crystal; space group; system; method; remark; activation energy of diffusion at a fixed vacancy concentration [eV]
AlOs; No. 221; vacancy-mediated migration of vanadium, starting from V on Os's site and a vacancy of Os, whose lowest pair has V moved to Al's site; PBEsol on r2SCAN geometries; "the same calculation in r2SCAN missed its lab check; an upper bound"; 2.40
WC; P-6m2; Pt migration by the vacancy mechanism, on C's site, paired with a vacancy of C; r2SCAN; "this method missed its lab check; an upper bound"; 3.07
V2N; No. 162; vacancy-mediated migration of zinc, on V's site, paired with a vacancy of V; r2SCAN; "this method missed its lab check; a structure wasn't relaxed in its final electronic state"; 2.45
VN; No. 187; vacancy-mediated migration of beryllium, on V's site, paired with a vacancy of V; r2SCAN; "this method missed its lab check; a structure wasn't relaxed in its final electronic state"; 1.44